{"formula": "scission of surface-bound RuH(PF3)3 into surface-bound RuH(PF3)2 and PF3 on Ru(0001)", "xc": "rev-vdW-DF2", "remark": "this method missed its lab check; an earlier saddle may be higher", "activation barrier from the adsorbed reactant [eV]": 0.40}
{"formula": "the reaction Mo(cyclo[C(CHCH3)CHCHCHCHCH])(PhEt)* → Mo(PhEt)* + cyclo[C(CHCH3)CHCHCHCHCH]* on Mo(110)", "case": "PhEt: ethylbenzene", "xc": "RPBE//rev-vdW-DF2", "remark": "the barrier may be far too high, as the path may not begin at the reactant's lowest pose", "activation barrier from the adsorbed reactant [eV]": 0.08}
{"formula": "dissociation of adsorbed Cp into adsorbed cyclo[CCHCHCHCH] and an adsorbed H atom on Rh(211)", "xc": "rev-vdW-DF2", "remark": "this method missed its lab check", "activation barrier from the adsorbed reactant [eV]": 0.76}
{"formula": "SiBrCH3* dissociation to CH3* and SiBr* on the silicon-terminated hexagonal MoSi2(10-11) surface", "xc": "r2SCAN+rVV10//rev-vdW-DF2", "remark": "the same calculation in rev-vdW-DF2 missed its lab check", "activation barrier from the adsorbed reactant [eV]": 1.19}